compound	symmetry	functional	result
CuNb2As	P21/m	r2SCAN meta-GGA	ρλ along the worst axis 43.0 ×10⁻¹⁶ Ω m²
Pb4CaS5	Immm	r2SCAN+rVV10	effective hole mass parallel to b 0.20 m₀; hole effective mass along [100] 0.23 m₀; c-axis hole effective mass 0.40 m₀